formula; symmetry; system; method; remark; result
elemental ruthenium (Ru); P6_3/mmc; freestanding 2.99 nm (0001) film, 14 atomic layers, with 7.9 H atoms/nm² adsorbed in an ordered layer on the top face, 300 K, current along [11-20]; RPBE on rescaled r2SCAN geometries; not checked against measurements; "width-normalised ballistic conductance for a chemical potential shift of -0.2 eV 48.8 G₀/nm; width-normalised ballistic conductance for a chemical potential shift of -0.1 eV 50.6 G₀/nm; width-normalised ballistic conductance for a chemical potential shift of +0.1 eV 54.5 G₀/nm; width-normalised ballistic conductance for a chemical potential shift of +0.2 eV 55.2 G₀/nm"
elemental rhodium (Rh); Fm-3m; Ar randomly substituted for Rh, 5.8 per 100 lattice sites, atoms at rest, averaged over directions; PBEsol + Kubo-Greenwood; -; "ρ0 22.8 μΩ cm; ratio of residual resistivity ρ0 to defect content 4.0 μΩ cm per % of sites"
α-Al2O3; R-3c; Ga on Al's site next to a vacancy of O, net spin 0 μB at charge 0 and 1 μB at charge -1; HSE06; "the carrier changes its orbital on the way; such barriers missed their lab check, and real ones can be far lower"; Marcus activation energy for electron capture by the defect in charge state 0 0.06 eV
exchange reaction ScH2Br(g) + AlH3(g) → ScH3(g) + AlH2Br(g); -; -; collision-limit rate theory on CCSD(T)//ωB97X-D3(BJ); "not checked against measurements; no saddle was found, and the real rate may be far lower; the pair may be trapped as a complex"; "log10 of the upper-bound bimolecular rate constant in cm³/(molecule·s) at 100 °C (high-pressure limit) -19.9; log10 of the upper-bound bimolecular rate constant in cm³/(molecule·s) at 200 °C (high-pressure limit) -17.6; log10 of the upper-bound bimolecular rate constant in cm³/(molecule·s) at 300 °C (high-pressure limit) -16.2; log10 of the upper-bound bimolecular rate constant in cm³/(molecule·s) at 400 °C (high-pressure limit) -15.1"
low-density non-crystalline InGaZnO4 (mass density 4.75 g/cm³); -; "O atom (bonded to 2 In and 2 Zn; 2.48 Å from the defect) at an O vacancy holding two H (charge 0; as two H on metals; the missing O was bonded to 1 In and 3 Zn; nearest metals Zn at 1.8 Å, In at 1.9 Å, Zn at 2.0 Å, Zn at 3.2 Å and Zn at 3.2 Å)"; LAK on r2SCAN geometries; "such values missed their lab check; a learned potential made the glass; includes a lasting rearrangement of the glass"; C_Q (e²qQ/h) of ¹⁷O -2.16 MHz
splitting of chemisorbed CH3CH2CHC into adsorbed CH3CHCHC and a hydrogen adatom on Al-terminated Ni2Al3(10-11); -; -; RPBE//rev-vdW-DF2; -; Ea from the adsorbed reactant 1.10 eV
Ruddlesden-Popper-type Sr4Hf3O10; -; (001) film at +2% biaxial strain, space group P21/c; r2SCAN+rVV10; "not checked against measurements; the Ruddlesden-Popper cell can't hold tilts that may lower it"; "average Sr–ligand bond length 2.681 Å; smallest nearest-neighbor distance around Sr 2.406 Å; effective coordination number of Sr 7.5; max. Sr displacement from ideal site 0.14 Å; average Hf–ligand bond length 2.090 Å; smallest nearest-neighbor distance around Hf 2.050 Å"
hydroxylated monoclinic ZrO2(-111) with 2.3 terminal OH, 2.3 bridging OH and 2.3 H2O per nm²; -; reaction O-H* + MgCp2 → O-Mg(C5H5)* + CpH (first ligand exchange), 1.33 nm² cell; r2SCAN+rVV10; not checked against measurements; "net reaction energy including product desorption, from separated reactants to separated products -1.44 eV; energy change from separated reactants to products still adsorbed on the surface -1.67 eV; energy needed to release the adsorbed product into the gas phase 0.23 eV"
zinc-blende GaAs; F-43m; P on Ga's site, charge +2, Td symmetry; r²SCAN; -; "average P–As bond length (4 bonds of the defect P, 64-site supercell, single k-point) 2.389 Å; total spin magnetic moment 0 μ_B"
reaction TiCpCl3* + Si* → TiCpCl2* + SiCl* on Si/Ti-terminated Ti5Si3(0001); -; -; harmonic transition-state theory on RPBE//rev-vdW-DF2; the program warned about an electronic state; "log10(kf/s⁻¹) at 200 °C, per site at unit coverages -5.7; log10(kf/s⁻¹) at 300 °C, per site at unit coverages -2.6; log10(kf/s⁻¹) at 400 °C, per site at unit coverages -0.4"
the aqueous cleavage of the Si-O bond of Si(OH)F2-OSiH3 (a cluster model of SiO2) by F⁻; -; 4 further explicit waters, etchant at 1 mol/L, an alternative to the lowest path found, associative path; PBE0-D3(BJ)/SMD//B3LYP-D4; "this method missed its lab check; the vibrations don't confirm a saddle"; Gibbs free energy of activation ΔG‡ at 25 °C for the greatest climb from the reactants or any previously reached minimum 62.6 kJ mol⁻¹
bulk LaCl3; P63/m; etch reaction LaCl3(s) + 3 H(Me2amd)(g) → La(Me2amd)3(g) + 3 HCl(g) (Me2amd = N,N'-dimethylacetamidinate); HSE06-D3(BJ)//r2SCAN+rVV10; only r2SCAN+rVV10 has a lab check's verdict; ΔE_overall per atom removed 5.22 eV
atomic C coadsorbed with a pre-existing CO adlayer (11.2 nm⁻²) on Al-terminated RuAl(100); -; 1.07 nm² cell; rev-vdW-DF2; an adsorbed state may be short-lived; "net adsorbate charge (Bader partitioning of the electron density) -1.44 e; adsorption-induced work function change -0.05 eV; highest harmonic vibrational frequency of the adsorbate 726 cm⁻¹"
a-InZnO (In:Zn = 5:1); -; "O atom (bonded to 3 In; 3.60 Å from the defect) at an O vacancy (charge +2; the missing O was bonded to 4 In; nearest metals In at 2.3 Å, In at 2.7 Å, In at 2.7 Å, In at 2.9 Å and In at 3.5 Å)"; r²SCAN; "not checked against measurements; a learned potential made the glass; includes a lasting rearrangement of the glass; without the cell's charged background, about 0.2 eV higher per unit of positive charge; with the core hole its sign may differ"; "initial-state oxygen 1s core-electron binding energy minus its mean value in the film without defects -0.27 eV; initial-state O 1s core-level shift (CLS) from the same atom's binding energy in the pristine structure -0.05 eV"
monoclinic hafnium(IV) oxide; -; pair made of the copper interstitial and yttrium at the hafnium position (Cu_i–Y_Hf), in its lowest form at each charge; HSE06; "the supercell may bias an open shell's anisotropy; not checked against measurements"; "defect level E(+2/+1) − Ev, hydrostatic strain with ΔV/V₀ = -1.5% 0.872 eV; defect level E(+2/+1) − Ev, hydrostatic strain with ΔV/V₀ = +1.5% 0.898 eV; (+2/+1) charge transition level above the VBM at -2% biaxial strain in the (001) plane 0.896 eV; (+2/+1) charge transition level above the VBM at +2% biaxial strain in the (001) plane 0.930 eV; CTL (+2/+1) referenced to the valence band edge at -1% strain, uniaxial loading along [100] 0.881 eV; CTL (+2/+1) referenced to the valence band edge at +1% strain, uniaxial loading along [100] 0.877 eV"
wurtzite gallium mononitride; -; pair made of zinc at the gallium position and beryllium at the gallium position (Zn_Ga–Be_Ga), in its lowest form at each charge; HSE06; "the pair may not be bound; not checked against measurements"; "relaxation volume ΔV_rel of the -2 charge state, Fermi energy at the valence band edge -4.4 Å³; Ω_rel for q = -2 with EF at the conduction-band minimum -16.6 Å³; strain derivative of the defect formation energy, dE_f/dε, for biaxial tension in the (001) plane, q = -2, EF at the VBM 129 meV/%; dE_f/dε for uniaxial stress ∥ [100] (ε > 0 in tension, q = -2, EF = E_VBM, min. over orientations) 40 meV/%; maximum strain derivative of the defect formation energy over orientations, uniaxial tension along [100], charge state -2, Fermi level at the VBM 47 meV/%"
aqueous oxidation of the Si-Ge bond of SiH2-Ge on an edge of a ten-atom cage cut from silicon and capped with H, as on a (100) face, with Si elsewhere (a cluster model of SiGe) by HO2⁻; -; 3 further explicit waters, etchant at 1 mol/L, multistep oxidation; r2SCAN-D4/SMD//B3LYP-D4; this method missed its lab check; "Gibbs energy change ΔG for forming the prereaction complex from the separated reactants at 25 °C 18.8 kJ mol⁻¹; ΔG_TS1 relative to the sum of the isolated reactants (Si–O bond making, T = 25 °C) 36.7 kJ mol⁻¹; Gibbs energy of the addition intermediate at 25 °C measured from the isolated reactants 6.2 kJ mol⁻¹; Gibbs free energy of TS2 (Ge–O bond formation, Si–Ge and O–O bond cleavage) relative to the separated reactants at 25 °C 13.7 kJ mol⁻¹; Gibbs free energy change from the separated reactants to the product complex at 25 °C -380.5 kJ mol⁻¹"
NiAl; Pm-3m; dissolved Ca, rich limits set by the pure elements or spontaneous vacancies, ignoring other compounds; RPBE on r2SCAN geometries; the same calculation in r2SCAN missed its lab check; "Ni-rich equilibrium activation enthalpy of diffusion via V_Al, with its most stable site as the zero of energy 2.23 eV; Q (V_Al mechanism, equilibrium, Al-rich, from the most stable site) 3.27 eV"
reaction of SiF2(CH3)2 with HF to form SiF3CH3 and CH4 in the gas phase; -; -; ωB97X-D3(BJ); -; "length of the reacting Si–C bond in the first reactant 1.85 Å; Mayer bond order in reactant 1 of the Si–C bond involved in the reaction 1.15; Hirshfeld partial charge on the Si atom of the first reactant 0.52 e; length of the hydrogen–fluorine bond that reacts in the second reactant 0.93 Å; Mayer bond order (MBO) of the reactive H–F bond in the second reactant 0.97"
GaP (F-43m) at a substitutional Si doping level of 7.7×10²⁰ cm⁻³ (P-site dopant fraction x = 3.12%); -; periodic array of neutral dopants, at the undoped r2SCAN lattice; r²SCAN; the same calculation in HSE06 missed its lab check; spin-orbit-induced change in the Drude effective mass of the dopant-free host with the same number of holes in rigid bands 5 %
clean tetragonal W2N(001) with the β-Mo2N structure; -; ordered monolayer of the phosphonic acid C8H19O3P (R-PO(OH)2 → RPO3H* + ½ H2, R = octyl), 3.64 molecules per nm², 2 per cell; optB88-vdW on rev-vdW-DF2 geometries; "this kind of calculation missed its lab check; such changes were mostly too negative; noisy by about 0.05 eV"; coating-induced work function change -2.00 eV
interstitial oxygen near the interfaces of SiO2 with the two polar faces of GaN; -; 0.1 Å into the GaN from interface 1, the Ga face, (0001), of GaN against SiO2, bonded to 2 Si at charge 0, bonded to 2 Ga at charge -2, Fermi level at the VBM of GaN, against O2 molecules; HISS; "one site in one model; the defect moves or rebonds away from this site; not checked against measurements"; defect formation energy E_f for q = 0 0.00 eV
rhombohedral diantimony tritelluride; R-3m; rhenium at the antimony position (Re_Sb); r2SCAN+rVV10; -; "Bader charge of the Re atom in charge state +1 0.50 e; Bader charge of the Re atom in charge state 0 0.40 e; Bader charge of the Re atom in charge state -1 0.30 e"
diamond cubic elemental silicon; Fd-3m; pair made of a substitutional sulfur atom and a substitutional sulfur atom (S_Si–S_Si), net spin 1 μB at charge +1 and 0 μB at charge 0; HISS; depends on the cell's size; "ΔQ (+1/0) 0.37 amu^½ Å; maximum displacement of any atom between the q = +1 and q = 0 geometries 0.02 Å"